Simulation summary

A (210)-oriented surface of Ag3GeO4 in No. 218 was studied in r2SCAN, where its surface energy equals 0.65 J/m². The (001) surface of Zr4CAs in Cmc21 was studied in r2SCAN, where its surface energy equals 1.53 J/m². A (001)-oriented surface of copper(II) chromate in No. 11 was studied in r2SCAN+U+rVV10, where its surface energy equals 0.51 J/m². A (10-14)-oriented surface of CaAg3HfTa3O12 in No. 161 was studied in r2SCAN, where its surface energy equals 1.17 J/m². Within r2SCAN+rVV10, a (001)-oriented surface of K5Zr8W44Bi8 in No. 123 is found to have a surface energy of 0.12 J/m². Within r2SCAN+U+rVV10, a (211)-oriented surface of CuAu2O4 in No. 88 (remark: may be polar) is found to have a surface energy of 1.49 J/m². A (211)-oriented surface of Cs2Ba4CuZn4Ge4Si25 in No. 82 was studied in r2SCAN, where its surface energy equals 0.91 J/m². The (102) surface of ZnGaAlGeP4 in I-4 was studied in r2SCAN+rVV10, where its surface energy equals 1.08 J/m². A (11-20)-oriented surface of Ca7GeTe8F48 in No. 160 was studied in r2SCAN, where its surface energy equals 0.30 J/m². Within r2SCAN, a (112)-oriented surface of TiAl2Si in No. 51 is found to have a surface energy of 1.07 J/m². Within r2SCAN, a (01-12)-oriented surface of SrMgPI in No. 156 is found to have a surface energy of 0.36 J/m². Within r2SCAN+U, a (21-30)-oriented surface of 2H delafossite cuprous chromite is found to have a surface energy of 1.50 J/m². Within r2SCAN, a (100)-oriented surface of Ca3Zn3Te2O12 in No. 230 (remark: may be polar) is found to have a surface energy of 1.56 J/m². A (112)-oriented surface of TaNi5Be2 in No. 123 (spin-unpolarized) was studied in r2SCAN, where its surface energy equals 2.22 J/m². Within r2SCAN, a (0001)-oriented surface of 2H-NaTaS2 is found to have a surface energy of 0.18 J/m². The (110) surface of SrZrO3 in Pnma was studied in r2SCAN, where its surface energy equals 1.26 J/m². Within r2SCAN, a (100)-oriented surface of CaBe2Ge2-type PrNi2As2 (spin-unpolarized) is found to have a surface energy of 1.05 J/m². Within r2SCAN, a (001)-oriented surface of WAl2C3 in No. 36 (remark: may be polar) is found to have a surface energy of 2.31 J/m². The (102) surface of LaMnSi in Pnma was studied in r2SCAN, where its surface energy equals 1.07 J/m². Within r2SCAN, a (112)-oriented surface of Zr2Si3 in No. 51 is found to have a surface energy of 1.63 J/m². Within r2SCAN, a (111)-oriented surface of CaNd3Ru4O12 in No. 6 is found to have a surface energy of 1.52 J/m². The (130) surface of Ta5Zn in Cmmm was studied in r2SCAN, where its surface energy equals 2.65 J/m². Within r2SCAN+rVV10, a (101)-oriented surface of ThGeS4 in No. 88 is found to have a surface energy of 0.54 J/m². Within r2SCAN, a (2-1-13)-oriented surface of NaLiHfZr3N6 in No. 151 is found to have a surface energy of 1.34 J/m².